Calculated properties

Task: estimate the rev-vdW-DF2//r2SCAN+rVV10 result for SiMeCl3 adsorbed on amorphous SiO2 with 4.1 OH per nm² (coverage 0.69 per nm², intact) (remark: the same calculation in r2SCAN+rVV10 missed its lab check; one small patch, and a learned potential made the glass; the surface is metastable, as it has a lower form).
Answer: electronic adsorption energy ΔE_ads, exothermic negative -0.66 eV

Q: What does a mean-field microkinetic model on rev-vdW-DF2 (worse than guessing on published processes) give for thermal ALD of Ru on Ru(10-15) from Ru(PhEt)(chd), then HCOOH (doses: 10 Pa for 2 s then 100 Pa for 10 s, with 5 s purges, PhEt: ethylbenzene, chd: 1,3-cyclohexadiene) (remark: this model missed its lab check; every site acts as a step edge in the model; the precursor already loosens a ligand as it lands; the model has no sink for the precursor's carbon, so any that stays limits growth; rests on which adsorbates are assumed to crowd each other; the precursor may go on decomposing, so the real window may end far lower; the window has gaps)?
A: The lower limit of the ALD temperature window (scanned from 50 to 400 °C) is 75 °C.

Q: What does PBEsol (partly with r2SCAN force constants) + T-matrix and Boltzmann transport give for the Fe interstitial in 4H-SiC (4H phase, 1 × 10^20 cm^-3 of defects with charge -2, ignoring phonon scattering by free carriers) (remark: the same calculation in r2SCAN missed its lab check on dopants that give free carriers; the defect's scattering is probably a little low; from a small supercell, whose images affect the defect strongly)?
A: The mode-averaged phonon-defect scattering rate at ν = 2 THz is 0.53 ns⁻¹, the mode-averaged phonon-defect scattering rate at ν = 3 THz is 3.3 ns⁻¹, the mode-averaged phonon-defect scattering rate at ν = 4 THz is 14 ns⁻¹, the mode-averaged phonon-defect scattering rate at ν = 6 THz is 150 ns⁻¹, the mode-averaged phonon-defect scattering rate at ν = 8 THz is 150 ns⁻¹ and the mode-averaged phonon-defect scattering rate at ν = 12 THz is 72 ns⁻¹.

Task: estimate the r2SCAN+SOC result for NiAs-type RhTe (remark: not checked against measurements).
Answer: Fermi surface area (both spin channels included) 27.9 Å⁻², average carrier speed at the Fermi level 6.42 ×10⁵ m/s and DOS at EF 0.608 states/(eV atom)

Q: What does HSE06 on r2SCAN geometries give for an In atom (bonded to 4 O; 3.44 Å from the defect) at an O vacancy holding two H (charge +2; as one H on metal and a hydroxyl; the missing O was bonded to 3 Ga; nearest metals Ga at 1.6 Å, Ga at 2.1 Å, Ga at 2.7 Å, Ga at 2.9 Å and In at 3.4 Å) in amorphous InGaZnO4 quenched at 3 K/ps (remark: such values missed their lab check, which had only other elements; a learned potential made the glass; includes a lasting rearrangement of the glass)?
A: The ¹¹⁵In nuclear quadrupole coupling constant (C_Q) is -174 MHz.

Q: What does rev-vdW-DF2 give for the reaction Ta(NH3)Cl3* → TaCl3* + NH3* on N-terminated ε-TaN(10-11) (remark: this method puts whole depositions too far uphill)?
A: The ΔE of reaction with adsorbates at infinite separation is -0.46 eV.

Task: estimate the rev-vdW-DF2 result for the transition state for inward diffusion of O at IrAl(110) with mixed Al/Ir termination (end states: most stable surface site and most stable subsurface site down to 2.15 Å, moving atom: the most weakly adsorbed of 5 O per cell (9.8 nm⁻²), others remain adsorbed) (remark: the saddle leads to a state with another adatom moved).
Answer: largest O-induced displacement of a host atom (all O atoms in the cell combined) 1.26 angstrom and elastic energy stored in the cell's host lattice by all its oxygen atoms 3.97 eV

Q: What does r2SCAN+rVV10 give for WOCl4 adsorbed on hydroxylated α-Al2O3(0001), with 15.3 bridging OH per nm² (coverage 0.73 per nm², intact) (remark: a bond of the surface opens)?
A: The slab deformation energy is 1.92 eV, the energy cost of distorting the adsorbate from its free geometry to its adsorbed geometry is 1.84 eV, the E_int between the deformed adsorbate and surface is -4.85 eV, the nonlocal dispersion component of E_ads is -0.48 eV, the change in zero-point vibrational energy on adsorption is 0.02 eV and the highest harmonic ν̃ of the adsorbate is 986 cm^-1.

Task: estimate the r2SCAN ΔSCF on r2SCAN+rVV10 geometries result for a C atom (bonded to 3 H and O) of intact adsorbed SiMe3(OMe) on bare TiN(100) (coverage 0.86 per nm²) (remark: not checked against measurements).
Answer: initial-state part of the C 1s shift (relative to C bonded to 3 H and O in gaseous SiMe3(OMe), after adding the adsorbate-free surface's work function) 0.71 eV

Task: estimate the rev-vdW-DF2 on r2SCAN+rVV10 geometries result for the reaction Si-O + HBr → Si-Br + H-O of one molecule with one Si-O bond in methyl-terminated OSG (SiCOH) with Me/Si ≈ 0.67 (Si27C18O45H54 cell) (scission of a representative 1.61 Å bond, with 4 O around the attacked silicon and 2 Si subtending 145° at the leaving oxygen) (remark: the same calculation in r2SCAN+rVV10 missed its lab check on reaction energies; the glass is a bond-switching model).
Answer: ΔEr with respect to the isolated gas molecule and the empty glass host (exothermic if < 0) 0.60 eV

Q: What does PBEsol on rescaled r2SCAN geometries give for the Cl interstitial in ScAl (space group Pm-3m, No. 221) (at 1 bar Cl2, assuming no compound formation) (remark: not checked against measurements)?
A: The log10 of the chlorine solubility (atoms per host atom) at 100 °C is -14.7, the log10 of the chlorine solubility (atoms per host atom) at 400 °C is -10.2 and the log10 of the chlorine solubility (atoms per host atom) at 800 °C is -8.1.

Q: What does transition-state theory on rev-vdW-DF2//r2SCAN+rVV10 give for the etch step (*Si)(*SiH)2SiH + HF(g) + HF(g) → (*Si)(*SiH)2SiF + HF(g) + H2(g) (HF replacing H, with a second HF as the proton's relay) on Si(110), with one H on each top Si atom (1.25 nm² cell) (remark: r2SCAN+rVV10 missed its lab check on barriers)?
A: The decadic logarithm of the barrier-crossing rate constant in s⁻¹ from the adsorbed state at 25 °C is -6.3, the decadic logarithm of the barrier-crossing rate constant in s⁻¹ from the adsorbed state at 250 °C is 1.1 and the decadic logarithm of the barrier-crossing rate constant in s⁻¹ from the adsorbed state at 600 °C is 5.0.

Task: estimate the r2SCAN-D4//ωB97X-D3(BJ) result for the gas-phase dissociative electron attachment e⁻ + AsCl2(OtBu) → AsCl(OtBu)⁻ + Cl (remark: not checked against measurements).
Answer: 0 K thermochemical limit for the reaction 2.06 eV

Task: estimate the r²SCAN result for an O atom (bonded to 2 In, 1 Ga and 1 Zn; 2.68 Å from the defect) at an O vacancy (charge +2; the missing O was bonded to 1 In and 2 Ga; nearest metals In at 2.1 Å, Ga at 2.6 Å, Ga at 2.7 Å, Zn at 3.2 Å and In at 3.3 Å) in non-crystalline In–Ga–Zn oxide with [In]:[Ga]:[Zn] = 2:1:1 (remark: not checked against measurements; a learned potential made the glass; without the cell's charged background, about 0.2 eV higher per unit of positive charge; with the core hole its sign may differ).
Answer: ΔEB(O 1s, initial state) with respect to the pristine-film O average 0.41 eV and defect-induced initial-state shift in the O 1s binding energy of the same atom 0.04 eV

Task: estimate the B2GP-PLYP-D3(BJ)//ωB97X-D3(BJ) result for gas-phase IrCl3(OH) fragmentation yielding IrCl3 and OH (remark: not checked against measurements).
Answer: BDE at 0 K 2.53 eV

Q: What does r2SCAN on r2SCAN+rVV10 geometries give for 2H-WS2 (P63/mmc) with Nb on 2% of the W sites (3.7×10²⁰ cm⁻³) (bulk layered crystal, periodic array of neutral dopants, at the undoped r2SCAN+rVV10 lattice, no spin-orbit coupling) (remark: not checked against measurements)?
A: The Fermi level depth below the valence band maximum (undoped host, rigid-band approximation, same hole concentration) is 0.268 eV and the DOS at the Fermi level in the rigid-band approximation (undoped host, same hole density) is 2.1e+21 per eV per cm³.

Task: estimate the HSE06 result for C substituting for O in monoclinic Ga2O3 (O site in a shell of 3 Ga, mean radius 1.87 Å, charge states +1 and 0 with net moments of 1 μB and 0 μB respectively) (remark: one charge is never the lowest (negative U); the host also self-traps holes; from an extrapolated curve; such barriers missed their lab check, and real ones can be far lower).
Answer: height of the crossing point above the initial-state minimum in the configuration coordinate diagram, hole capture at q = 0 0.12 eV

Q: What does r2SCAN with half a core hole give for an O atom (neighbours Ga at 1.90 Å (which has 4 O), In at 2.09 Å (5 O), In at 2.29 Å (6 O), In at 2.29 Å (4 O); 2.69 Å from the defect) at an O vacancy (charge 0; the missing O was bonded to 3 In; nearest metals In at 2.0 Å, In at 2.1 Å, In at 2.3 Å, In at 2.9 Å and Zn at 3.2 Å) in non-crystalline In–Ga–Zn oxide with [In]:[Ga]:[Zn] = 10:1:1 (broadened by 1 eV, energy scale aligned to the experimental peak of ZnO) (remark: such values missed their lab check; a learned potential made the glass; it may ionize in a larger cell)?
A: The O K-edge XANES onset energy at σ = 0.25 Mb is 531.19 eV, the intensity-weighted mean energy of the O K-edge absorption (528–548 eV) is 538.37 eV, the energy position of peak 1 of 3 in the O K-edge X-ray absorption near-edge structure is 532.2 eV, the O K-edge NEXAFS peak energy (2nd peak out of 3) is 535.2 eV and the energy of the 3rd of 3 peaks in the O K-edge XAS spectrum is 537.0 eV.

Q: What does transition-state theory on r2SCAN+rVV10 give for the reaction O-H* + Ru(EtCp)(NC4H4) → O-Ru(NC4H4)* + EtCpH (Ru(EtCp)(NC4H4) = (ethylcyclopentadienyl)(pyrrolyl)ruthenium) on amorphous WO3 with 4.1 OH per nm² (a model of tungsten's native oxide) (1.46 nm² cell, gas at 10 Pa) (remark: this method missed its lab check on sticking probabilities; a lower path may exist; one patch of a glass that a learned potential made; with estimated vibrations)?
A: The base-10 logarithm of the per-site net rate in s⁻¹ at 150 °C, assuming no competing reactions is -13.0, the base-10 logarithm of the per-site net rate in s⁻¹ at 250 °C, assuming no competing reactions is -8.4, the base-10 logarithm of the per-site net rate in s⁻¹ at 350 °C, assuming no competing reactions is -6.7 and the base-10 logarithm of the per-site net rate in s⁻¹ at 450 °C, assuming no competing reactions is -5.5.

Task: estimate the r²SCAN result for interstitial Co in HfO2 (space group Pca21).
Answer: Bader charge on Co for defect charge state q = +3 1.35 e, Bader charge on Co for defect charge state q = +1 0.79 e, Bader charge on Co for defect charge state q = 0 0.42 e and Bader charge on Co for defect charge state q = -1 0.04 e

Task: estimate the optB88-vdW on rev-vdW-DF2 geometries result for an ordered monolayer of the carboxylic acid C11H5F17O2 (R-COOH → RCOO* + H*, R = 1H,1H,2H,2H-perfluorodecyl, H* on a surface anion) on adsorbate-free Cu2O(111) (molecular coverage 1.61 nm⁻², 1 per periodic cell) (remark: not checked against measurements; a non-stoichiometric surface may be more stable; protons moved, so the layer isn't quite the equation's product; includes a rearrangement of the surface; the reference surface relaxed to a lower form).
Answer: monolayer formation energy per molecule from the uncoated substrate and the vapor (negative values favorable) -2.61 eV

Q: What does ωB97M-V/SMD//B3LYP-D4 with no outer waters give for the aqueous species Zn(C2H7NO)2(H2O)2²⁺ (octahedral, singlet, ligand bound by 2 alcohol OH and 2 amine N, protonated at coordinated alcohol O ×2; ligand, in any protonation state: ethanolamine)?
A: The IAO charge on Zn is 1.53 e, the mean intrinsic atomic orbital charge per ethanolamine ligand is 0.17 e, the IAO group charge averaged over the water ligands is 0.06 e and the most positive IAO partial charge among the hydrogen atoms is 0.434 e.

Task: estimate the DD-r2SCAN result for a P vacancy defect in cubic InP (space group F-43m, No. 216) (total spin moment of 1 μB in the +2 charge state and 0 μB in the +1 charge state) (remark: one charge is never the lowest (negative U)).
Answer: (+1/+2) thermodynamic transition level above the valence band edge 0.10 eV and (+1/+2) thermodynamic transition level below the conduction band edge 1.38 eV

Task: estimate the DLPNO-CCSD(T)/CBS//B3LYP-D4 plus ωB97M-V/SMD solvation result for H3PO4-mediated Si–N bond cleavage in the SiF3-NHSiH3 cluster model of SiN_x in water (3 additional explicit H₂O, etchant at 1 mol L⁻¹, associative reaction path) (remark: this method missed its lab check).
Answer: G_rel of the reactant complex (RC) at 25 °C, with the infinitely separated reactants set to zero 32.8 kJ/mol, G_rel of the 1st TS (forming Si–O bond, 25 °C, zero at separated reactants) 39.4 kJ/mol, relative Gibbs energy of intermediate 1 (adduct, 25 °C, separated reactants = 0) 27.8 kJ/mol, G_rel of the 2nd TS (H transfer, 25 °C, reference: reactants at infinite separation) 36.1 kJ/mol, ΔG of the second intermediate vs. separated reactants (adduct, 25 °C) -4.2 kJ/mol and G_rel of the 3rd TS (Si-O bond-forming step, T = 25 °C, zero at separated reactants) 16.8 kJ/mol